Computed values

Ga4Pd2Cu2Y3 (space group Cm, #8) (biaxially strained by +4.5% in the (001) plane, cell otherwise fixed) was studied in GGA-PBEsol, where its density of states within about 0.4 eV of the Fermi level equals 0.628 states/eV per atom, its energy relative to the unstrained cell equals 44.73 meV/atom and its mean in-plane stress, positive in tension equals 8.022 GPa.
Within r²SCAN, GaNiSi2O6 (space group R3, #146) (R3 ordering, 50% unlike pairs) is found to have a volume of 10.2 Å³/atom.
Within rev-vdW-DF2, TlH2N (space group P21/m) (+1.5% biaxial strain in the (001) plane) (remark: doubtful: a label or description may not fit the structure that was computed) is found to have a volume of 14.1 Å³/atom.
Within MACE-MPA-0 (machine-learned potential), Na5KAs2 (space group Immm, #71) is found to have a shear modulus (Hill average) of 6.35 GPa, a Young's modulus (Hill average) of 17.00 GPa, a Poisson's ratio (Hill average) of 0.339, a longitudinal speed of sound in a polycrystal of 3.607 km/s, a transverse speed of sound in a polycrystal of 1.780 km/s and an elastic Debye temperature of 188.4 K.
perovskite BiSrO3 was studied in B3LYP, where its calculated smallest direct gap equals 2.675 eV.
Zn2CrS4 (space group I-42m) was studied in rev-vdW-DF2, where its mean electron effective mass equals 0.76 m_e.
Within MACE-MPA-0 (machine-learned potential), TiMnCoPt (space group Pmmm) is found to have a formation energy of -0.49 eV/atom.
VHf2SSe5 (space group P3m1, #156) was studied in HSE06+D3(BJ), where its largest spin moment on one atom equals 1.368 μB.
Within r²SCAN, PbLaAgSe3 (space group P21/m) is found to have a hole mass (harmonic mean over directions) of 0.955 m_e and a median energy of the optical transitions of 4.038 eV.
Sc2FeCo3 (space group R-3m) (-1.6% biaxial strain in the (0001) plane) was studied in HSE, where its density of states within about 0.2 eV of the Fermi level equals 0.337 states/eV per atom, its spin polarisation near the Fermi level equals -32.94 % and its largest spin moment on one atom equals 2.833 μB.
Within rVV10, C4H6Cl10Sn4 (space group P-1, #2) (remark: doubtful) is found to have a hole mass (harmonic mean over directions) of 4.132 m_e.
Rh2Mn2Ba2As3P (space group C2, #5) (1.5 GPa) was studied in GGA-PBEsol, where its volume equals 19.6 Å³/atom.